## 2H-molybdenum(IV) sulfide (P6₃/mmc), P atom occupying a S lattice site (P_S), 2H polytype, at the measured lattice, charge -1, atom: Mo with 5 S at 2.39 to 2.41 Å and 1 P at 2.44 Å, 2.4 Å from the defect
PBEsol ΔSCF on r²SCAN geometries results
remark: such values missed their lab check, which had only other elements
Mo 3d core-level shift (CLS) referenced to the ideal bulk crystal: -0.68 eV

## w-aluminium nitride, Si atom occupying an Al lattice site (Si_Al), lowest formation energy configuration for each q
HSE06 results
remark: a charge isn't stable at this strain; not checked against measurements
E_form(ε_biax = +2%) − E_form(ε_biax = 0), (001) plane, q = -1, E_F = E_V: -273 meV

## ZrO₂:Ga (Pca2₁, 6.25% cation-site substitution, 1.56% of O sites vacant for charge balance), (111) film, +2% biaxial strain, one Zr₃₀Ga₂O₆₃ SQS
PBEsol results
remark: not checked against measurements
cell parameter a: 5.294 Å
b: 5.073 Å
c lattice parameter: 5.088 Å

## single Zr adatom on a freestanding 1T-ZrSe₂ monolayer
r²SCAN+rVV10 results
remark: such values missed their lab check
E(+2/+1) - E_VBM: 0.23 eV
E_CBM - E(+2/+1): 0.62 eV
(+2/+1) charge transition level relative to the vacuum level: -5.76 eV
E(+1/0) - E_VBM: 0.51 eV
E_CBM - E(+1/0): 0.33 eV
(+1/0) charge transition level relative to the vacuum level: -5.48 eV

## face-centered cubic metallic rhodium, monovacancy (V_Rh)
PBEsol results
remark: this method missed its lab check
defect relaxation volume: -4.8 Å^3
slope of the defect formation energy versus biaxial strain in the (111) plane (tensile positive): 130 meV/%
formation energy change per unit tensile strain under [100] uniaxial stress: 34 meV/%

## monoclinic polymorph of Hf₀.₅Zr₀.₅O₂ (space group P21/c), σ = 0, single SQS configuration, Hf₁₆Zr₁₆O₆₄
r²SCAN+rVV10 results
Hf effective coordination number: 6.7
average bond length of Hf: 2.129 Å
Zr effective coordination number: 6.7
average bond length of Zr: 2.140 Å
O effective coordination number: 3.4
average bond length of O: 2.135 Å

## corundum (aluminium oxide), Si atom occupying an Al lattice site paired with an Al-site vacancy (Si_Al–V_Al), charge +1, spin 3/2, about C3 symmetry, nucleus: Al with 6 O at 1.82 to 2.00 Å, 1.93 Å from the atom with the most spin, mean of 3 alike
HSE06 results
remark: the ground state is unsure; the isotropic part lacks core polarization
principal ²⁷Al hyperfine coupling of smallest magnitude: -7.33 MHz
intermediate-magnitude principal value of the ²⁷Al hyperfine tensor: -8.62 MHz
²⁷Al principal hyperfine constant A_ii (largest in magnitude): -8.79 MHz

## InP(100)-(2×2), ending in P dimers with one H each, etch step *PH + HBr(g) → Br (on 2 In) + *PH-H (HBr splitting its H-Br bond), 1.39 nm^2 surface supercell
ωB97M-V//r²SCAN+rVV10 results
remark: not checked against measurements
energy barrier from the adsorbed state: 0.68 eV
transition-state energy relative to the separated reactants: 0.35 eV
activation energy of the reverse reaction: 1.63 eV

## the reaction Ru(dmbd)(CO)3* → Ru(CH3C(CH)C(CH2)CH3)(CO)3* + H* on Ru(10-15), dmbd: 2,3-dimethylbutadiene
r²SCAN+rVV10//rev-vdW-DF2 results
remark: the same calculation in rev-vdW-DF2 missed its lab check; it probably has a faster way to split
activation barrier relative to the adsorbed reactant: 1.30 eV
saddle-point energy with respect to the gaseous reactant: -3.46 eV

## Ni(CH₃C(O)CHC(CH₂)O)* → Ni* + CH₃C(O)CHC(CH₂)O* on Ni/Si-terminated NiSi(111)
optB88-vdW//rev-vdW-DF2 results
remark: the same calculation in rev-vdW-DF2 missed its lab check
activation barrier relative to the adsorbed reactant: 0.75 eV

## clean W(110), reaction Ru(tmm)(CO)3 → C7H5O3Ru* + H* (by C-H scission; Ru(tmm)(CO)3 = tricarbonyl(trimethylenemethane)ruthenium) at a full inhibitor layer of butylphosphonic acid (bound by BuPO3H2 → PC4H10O3* + ½ H2; 5.4 per nm²), simulation cell cross-section 1.48 nm²
r²SCAN+rVV10 results
remark: not checked against measurements; from a constrained structure, not a true saddle; the inhibitors move aside, over an unknown barrier
transition-state energy relative to the separated reactants: 4.51 eV
reaction barrier from the adsorbed state: 4.99 eV
transition-state energy difference between the inhibited and uninhibited surfaces (inhibited − uninhibited, each at its best site): 10.29 eV

## cubic aluminium (Fm3̄m), suspended (111)-oriented film, 0.69 nm in thickness,, slab of 3 atomic layers, ordered O adlayer (7.3 atoms/nm²) on the top surface
r2SCAN results
relaxed interlayer spacing d_1,2 (layers numbered from the top): 2.353 Å
relaxed interlayer spacing d_2,3 (layers numbered from the top): 2.313 Å

## fluorinated monoclinic HfO2(-111), with 18.3 F per nm², reaction Hf* + F* + CH3OH(g) → Hf(OCH3)* + HF(g) at a top Hf atom (originally bonded to already come out onto the surface, 6.3 Å from its site, and has 6 F), in a rebuilt form of the surface, 1.31 nm² cell
HSE06-D3(BJ)//r²SCAN+rVV10 results
remark: not checked against measurements; includes a rearrangement of the surface; the surface has many rebuilt forms, and lower ones may exist; the surface is metastable, as it has a lower form
reaction energy ΔE for taking up the ligand: 0.07 eV

## clean Mo(110), C atom (bonded to O and Ru, and to 2 Mo of the surface) of intact adsorbed RuCpEt(CO)2, θ = 0.89 nm⁻²
PBEsol ΔSCF on r²SCAN+rVV10 geometries results
remark: not checked against measurements
core-level C 1s binding-energy shift (relative to C bonded to O and Ru in gaseous RuCpEt(CO)2, after adding the adsorbate-free surface's work function): -3.01 eV

## H₂S adsorbed at the a-Si₃N₄ surface with 4.3 nm⁻² F and 4.3 nm⁻² NH, 0.86 intact molecules per nm²
r²SCAN+rVV10 results
remark: one small patch, and a learned potential made the glass; the surface is metastable, as it has a lower form
shortest donor-H-to-acceptor distance in S-H···N hydrogen bonds from the adsorbate: 2.27 Å
maximum change in S–H bond length upon adsorption: 0.012 Å

## sphalerite-structure Al₀.₇₅Sc₀.₂₅N:B (12.5 at.% of cations), σ = 0, single SQS configuration, Al₃₀Sc₁₂B₆N₄₈
r²SCAN+rVV10 results
Al effective coordination number: 4.0
average bond length of Al: 1.900 Å
Sc effective coordination number: 4.1
average bond length of Sc: 2.080 Å
B effective coordination number: 3.2
average bond length of B: 1.548 Å

## V_O–2F complex near the interface of a-Al₂O₃ on a-InGaZn₄O₇, 0.2 Å from interface 1 on the amorphous Al₂O₃ side
HSE06 results
remark: one site in one model; a nearby site is lower; a lower state of another sort isn't counted; a lower structure may be missing; not checked against measurements
DFT reaction energy of passivation against F₂ molecules, E_F at mid-gap in amorphous InGaZn₄O₇ (negative values exothermic): -5.23 eV
passivation reaction energy (negative if exothermic) from 2 HF, releasing H₂, Fermi level at mid-gap of amorphous InGaZn₄O₇: 0.58 eV

## gas-phase reaction Ga(nPr)3 → Ga(nPr)2 + nPr
a collision-limit estimate on r²SCAN-D4//PBE0-D3(BJ) results
remark: not checked against measurements
upper bound on log10(k∞/s⁻¹) at 200 °C: -8.9
upper bound on log10(k∞/s⁻¹) at 300 °C: -3.6
upper bound on log10(k∞/s⁻¹) at 400 °C: 0.1

## rutile GeO2 (P42/mnm), As on O's site
r2SCAN results
nearest-neighbor As-O distance (charge state +5): 1.78 Å
As displacement from the ideal lattice site, charge state +5: 1.31 Å
nearest-neighbor As-O distance (charge state +3): 1.82 Å
As displacement from the ideal lattice site, charge state +3: 1.14 Å
nearest-neighbor As-O distance (charge state +1): 1.99 Å
As displacement from the ideal lattice site, charge state +1: 0.70 Å

## the aqueous cleavage of the W-O bond of WO2(OH)-OWO2OH (a cluster model of WO3) by H2SO4, 3 further explicit waters, etchant at 1 mol/L, its parts already together, a path on which the metal first binds the new group
PBE0-D3(BJ)/SMD//B3LYP-D4 results
remark: this method missed its lab check; includes the metal's uptake of water; the metal may hold too few waters; forms with a further bridge, which can be much lower, were left out
free energy of the pre-reaction complex with respect to the isolated reactants at 25 °C: -8.3 kJ mol⁻¹
relative Gibbs energy of TS1 (W-O formation, 25 °C, separated reactants taken as zero): 4.6 kJ mol⁻¹
ΔG for forming the first intermediate, with the bond unbroken and a new non-water ligand on the metal, from the separate reactants at 25 °C: -22.9 kJ mol⁻¹
Gibbs free energy change ΔG on going from the separated reactants to the second TS (W–O bond formation) at 25 °C: -3.6 kJ mol⁻¹
ΔG of the second intermediate vs. separated reactants (bond intact, new ligand other than H2O on the metal, 25 °C): -10.2 kJ mol⁻¹
free energy at 25 °C of the third activated complex (cleavage of the W-O bond) with the separated reactants taken as zero: 17.7 kJ mol⁻¹

## HF₂⁻ attack on a Si(OH)₃-OSiH₃ cluster representing SiO₂ with Si–O bond rupture in aqueous medium, no further explicit waters, etchant at 1 mol/L, associative path
LC-ωPBE-D3(BJ)/SMD//B3LYP-D4 results
remark: this method missed its lab check; the change with temperature is unreliable; with so few waters the separated reactants lie too high, so the etchant seems too reactive
log₁₀(k_TST/s⁻¹) per bond (80 °C, [etchant] = 1 M): 6.1

## monoclinic indium gallium zinc oxide (P2/m), Zn antisite on the Ga site paired with an interstitial H atom (Zn_Ga–Hᵢ), Ga and Zn ordered in rows, charge +1, spin 1/2, about C1 symmetry, nucleus: In with 6 O at 2.15 to 2.24 Å, 4.66 Å from the atom with the most spin
DD-PBE0 on HSE06 geometries results
quadrupolar coupling constant C_Q of ¹¹⁵In: 187 MHz
local spin population from Voronoi analysis: -0.001 electrons

## amorphous In2O3, O atom (neighbours In at 2.09 Å (which has 5 O), In at 2.18 Å (5 O), In at 2.29 Å (5 O), In at 2.45 Å (7 O); 2.47 Å from the defect) at an O vacancy holding one H (charge +1; as H on metal; the missing O was bonded to 3 In; nearest metals In at 1.6 Å, In at 2.2 Å, In at 2.4 Å, In at 3.1 Å and In at 3.8 Å)
r2SCAN results
remark: not checked against measurements; a learned potential made the glass; includes a lasting rearrangement of the glass; without the cell's charged background, about 0.2 eV higher per unit of positive charge; with the core hole its sign may differ
initial-state chemical shift of the O 1s binding energy from its mean in the defect-free film: 0.15 eV
initial-state oxygen 1s core-electron binding energy minus that of the same atom without the defect: 0.67 eV

## tetragonal tantalum monophosphide (I4₁md), freestanding nanowire (growth direction [100], diameter 0.78 nm), longitudinal transport at 300 K, one 10-atom Ta₅P₅ unit per period
RPBE on rescaled r²SCAN geometries results
remark: not checked against measurements; very sensitive to the Fermi level
ballistic conductance for a Fermi level shift of -0.2 eV: 4.70 G₀
ballistic conductance for a Fermi level shift of -0.1 eV: 2.55 G₀
ballistic conductance for a Fermi level shift of +0.1 eV: 3.90 G₀
ballistic conductance for a Fermi level shift of +0.2 eV: 3.99 G₀

## Ge–O bond cleavage in GeF₃-OGe(OH)₃ (a cluster model of GeO₂) by H₃PO₄ in aqueous solution, associative pathway, 3 additional explicit waters, etchant concentration 1 mol/L
ωB97M-V/C-PCM//B3LYP-D4 results
remark: this method missed its lab check; no saddle was found, so a constrained structure stands in for it; in ωB97M-V/SMD it lies below a neighboring minimum, so is no barrier from that side
G(TS1) − G(separated reactants) for Ge–O bond formation with H transfer at 25 °C: 15.8 kJ mol⁻¹

## tetragonal (P42/nmc) Hf₀.₅Zr₀.₅O₂:Gd with Gd at a cation-site fraction of 6.25% and compensating V_O at an O-site fraction of 1.56%, epitaxial constraint: polar phase (001), biaxial strain -1%, orientation of lowest energy for this phase, 1 SQS, Hf₁₅Zr₁₅Gd₂O₆₃
r²SCAN+rVV10 results
remark: not checked against measurements; the tetragonal cell is distorted, and is tetragonal only on average
pseudocubic short-axis length: 5.007 Å
pseudocubic lattice parameter b_pc, with a_pc ≤ b_pc ≤ c_pc: 5.188 Å
max(a_pc, b_pc, c_pc): 5.216 Å

## C15 CaPt2 (Fd-3m), r2SCAN structure
r2SCAN results
resistivity–mean free path product, constant-λ approximation: 11.1 ×10⁻¹⁶ Ω m²

## In_4 cluster adsorbed on the α-cristobalite SiO₂(101) surface at a coverage of 4.9 single silanols/nm², adsorption only, no surface reaction
rev-vdW-DF2 results
remark: the same calculation in r2SCAN+rVV10 missed its lab check; a larger cell may hold a lower, longer shape; the flat form isn't level
energy of the heaped or upright form less the flat-lying form: 0.36 eV

## the gas-phase ion-pair formation e⁻ + CH3CHF → CH3CH⁺ (rearranged) + F⁻ + e⁻, parent molecule: 1-fluoroethyl radical
B2GP-PLYP-D3(BJ)//ωB97X-D3(BJ) results
remark: not checked against measurements
E_th (thermochemical, 0 K): 9.07 eV

## EtCOOH adsorbed on TiN(111), with a full layer of O in the places of the next N, 1.08 intact molecules per nm²
rev-vdW-DF2 results
remark: not checked against measurements; an idealized termination; at best metastable, as a reacted form is lower in r2SCAN+rVV10; a bond of the surface opens
adsorption energy (negative if bound): -0.72 eV

## elementary step CH₃CHC(O)CHCHCHC* + O* → CH₃CHC(O)CCHCHC* + OH* on Ir(111)
optB88-vdW//rev-vdW-DF2 results
remark: not checked against measurements
Δ_rE for separately adsorbed species: 0.44 eV

## gas-phase reaction Al(CH3CH(CH3)O)(N(CH3)2)2 → AlH(N(CH3)2)2 + CH3C(CH3)O
ωB97M-V//PBE0-D3(BJ) results
remark: not checked against measurements
ΔH_r(T = 298 K): 173.0 kJ mol⁻¹